DFT results

- Ca(HSeO4)2·H2O (P21/c, monoclinic): r2SCAN+rVV10 mean Bader charge (Ca) 1.68 e, mean Bader charge (H) 0.65 e, mean Bader charge (Se) 2.98 e, mean Bader charge (O) -1.14 e
- SrPtSnSi2 (I4mm): r2SCAN meta-GGA mean Bader charge (Sr) 1.40 e, mean Bader charge (Pt) -1.68 e, mean Bader charge (Sn) -0.15 e, mean Bader charge (Si) 0.21 e
- Ba2SnS4 (P21/c, monoclinic): r2SCAN+rVV10 mean Bader charge (Ba) 1.52 e, mean Bader charge (Sn) 1.54 e, mean Bader charge (S) -1.14 e
- CaY2Au6 (P6/mmm, hexagonal): r2SCAN meta-GGA mean Bader charge (Ca) 1.46 e, mean Bader charge (Y) 1.83 e, mean Bader charge (Au) -0.85 e
- C15H9NO6 (P-1, triclinic): r2SCAN+rVV10 mean Bader charge (C) 0.23 e, mean Bader charge (H) 0.23 e, mean Bader charge (O) -0.98 e, mean Bader charge (N) 0.29 e
- Sc2Pt3Cu3 (Pmmm, orthorhombic): r2SCAN meta-GGA mean Bader charge (Sc) 1.67 e, mean Bader charge (Pt) -1.05 e, mean Bader charge (Cu) -0.07 e
- NiCo2Mn3(PO4)6 (P1, triclinic): r2SCAN+U mean Bader charge (Ni) 1.47 e, mean Bader charge (Co) 1.52 e, mean Bader charge (Mn) 2.14 e, mean Bader charge (P) 3.90 e, mean Bader charge (O) -1.43 e
- ordered NiIn0.5Al0.5 (P63/mmc, hexagonal): r2SCAN meta-GGA mean Bader charge (Ni) -1.06 e, mean Bader charge (In) 0.42 e, mean Bader charge (Al) 1.69 e
- Sc3IrAl3Ge2 (P-62m, hexagonal): r2SCAN meta-GGA mean Bader charge (Sc) 1.54 e, mean Bader charge (Ir) -4.57 e, mean Bader charge (Al) 1.63 e, mean Bader charge (Ge) -2.47 e
- Zn2NF (I-42d, tetragonal): r2SCAN meta-GGA mean Bader charge (Zn) 1.16 e, mean Bader charge (N) -1.49 e, mean Bader charge (F) -0.82 e
- CaRhPt2B (P4/mmm, tetragonal): r2SCAN meta-GGA mean Bader charge (Ca) 1.39 e, mean Bader charge (Rh) -0.30 e, mean Bader charge (Pt) -0.62 e, mean Bader charge (B) 0.14 e
- La2ZnGa (Fm-3m, cubic): r2SCAN meta-GGA mean Bader charge (La) 1.17 e, mean Bader charge (Zn) -0.92 e, mean Bader charge (Ga) -1.43 e
- Zr2Al (I4/mcm): r2SCAN meta-GGA mean Bader charge (Zr) 0.69 e, mean Bader charge (Al) -1.37 e
- Cu8Zn2Ga (Immm): r2SCAN meta-GGA mean Bader charge (Cu) -0.09 e, mean Bader charge (Zn) 0.26 e, mean Bader charge (Ga) 0.24 e
- Fe2O(CO3)2 (P21/c, monoclinic): r2SCAN+U mean Bader charge (Fe) 1.90 e, mean Bader charge (C) 2.40 e, mean Bader charge (O) -1.23 e
- RbTlSn2Br6 (C2/c, monoclinic): r2SCAN+rVV10 mean Bader charge (Rb) 0.86 e, mean Bader charge (Tl) 0.70 e, mean Bader charge (Sn) 1.12 e, mean Bader charge (Br) -0.63 e
- Ti2NbRu3 (P4/mmm, tetragonal): r2SCAN meta-GGA mean Bader charge (Ti) 1.45 e, mean Bader charge (Nb) 1.10 e, mean Bader charge (Ru) -1.34 e
- Pt2P (Cmc21): r2SCAN meta-GGA mean Bader charge (Pt) -0.16 e, mean Bader charge (P) 0.32 e
- C11H10N2O4 (P-1, triclinic): r2SCAN+rVV10 mean Bader charge (C) 0.48 e, mean Bader charge (H) 0.24 e, mean Bader charge (O) -1.25 e, mean Bader charge (N) -1.35 e
- Tl2VCl5 (P4/mmm, tetragonal): r2SCAN+U+rVV10 mean Bader charge (Tl) 0.80 e, mean Bader charge (V) 1.77 e, mean Bader charge (Cl) -0.67 e
- YSbI6 (C2, monoclinic): r2SCAN+rVV10 mean Bader charge (Y) 1.97 e, mean Bader charge (Sb) 1.06 e, mean Bader charge (I) -0.50 e
- Sr2Ni3PdSn4 (P-4m2, tetragonal): r2SCAN meta-GGA mean Bader charge (Sr) 1.39 e, mean Bader charge (Ni) -0.56 e, mean Bader charge (Pd) -0.82 e, mean Bader charge (Sn) -0.07 e
- C3H9ClN2O2 (P21, monoclinic): r2SCAN+rVV10 mean Bader charge (C) 0.80 e, mean Bader charge (H) 0.36 e, mean Bader charge (O) -1.22 e, mean Bader charge (N) -1.23 e, mean Bader charge (Cl) -0.76 e
- Hf3Ni2AuZn3 (P-62m, hexagonal): r2SCAN meta-GGA mean Bader charge (Hf) 1.63 e, mean Bader charge (Ni) -1.40 e, mean Bader charge (Au) -1.32 e, mean Bader charge (Zn) -0.25 e
- RbZnScSe3 (Cmcm): r2SCAN+rVV10 mean Bader charge (Rb) 0.82 e, mean Bader charge (Zn) 0.73 e, mean Bader charge (Sc) 1.82 e, mean Bader charge (Se) -1.12 e
- Ti6Ni5Cu (P-1, triclinic): r2SCAN meta-GGA mean Bader charge (Ti) 1.28 e, mean Bader charge (Ni) -1.32 e, mean Bader charge (Cu) -1.03 e
- MgGa6Al (P4/mmm, tetragonal): r2SCAN meta-GGA mean Bader charge (Mg) 1.51 e, mean Bader charge (Ga) -0.45 e, mean Bader charge (Al) 1.18 e
- GdFeO3-type BaZrS3: r2SCAN+rVV10 mean Bader charge (Ba) 1.53 e, mean Bader charge (Zr) 2.21 e, mean Bader charge (S) -1.25 e
- C22H14Cl2F4N6O2Zn (C2, monoclinic): r2SCAN+rVV10 mean Bader charge (Zn) 1.18 e, mean Bader charge (C) 0.49 e, mean Bader charge (O) -1.21 e, mean Bader charge (N) -1.32 e, mean Bader charge (H) 0.18 e, mean Bader charge (Cl) -0.67 e
- Tl3AlCr2Se6 (C2/m): r2SCAN meta-GGA mean Bader charge (Tl) 0.55 e, mean Bader charge (Al) 2.21 e, mean Bader charge (Cr) 1.27 e, mean Bader charge (Se) -1.07 e
- Tl3YPu2Se6 (C2/m, monoclinic): r2SCAN+rVV10 mean Bader charge (Tl) 0.56 e, mean Bader charge (Y) 1.95 e, mean Bader charge (Pu) 1.72 e, mean Bader charge (Se) -1.18 e
- LaTaCo (P4/nmm, tetragonal): r2SCAN meta-GGA mean Bader charge (La) 0.99 e, mean Bader charge (Ta) 0.70 e, mean Bader charge (Co) -1.70 e